Calculated properties

With DFT-HSE06, we obtain for $\mathrm{Zn_{In}}$ in bixbyite In$_2$O$_3$ in Ia-3, #206 (charge +1, spin 1, on the In site with 6 O at a mean 2.19 Å, about C2 symmetry, nucleus: In with 6 O at 2.11 to 2.25 Å, 4.36 Å from the atom with the most spin, mean of 2 alike) (remark: a lower, rearranged state exists; the isotropic part lacks core polarization) an A(¹¹⁵In) principal value (smallest in magnitude) of -12.8 MHz, a ¹¹⁵In A-tensor principal component (middle in magnitude) of -13.9 MHz and a principal ¹¹⁵In hyperfine coupling constant of largest magnitude of -14.1 MHz.
With DFT-HSE06, we obtain for $\mathrm{Mn_{Ga}}$ in InGaZnO$_4$ in P2/m, #10 (Ga and Zn ordered in rows, charge +2, spin 1, about Cs symmetry, nucleus: In with 6 O at 2.13 to 2.28 Å, 3.61 Å from the atom with the most spin, mean of 2 alike) (remark: the isotropic part lacks core polarization) an A(¹¹⁵In) principal value (smallest in magnitude) of 4.27 MHz, a ¹¹⁵In A-tensor principal component (middle in magnitude) of 4.43 MHz and a principal ¹¹⁵In hyperfine coupling constant of largest magnitude of 8.18 MHz.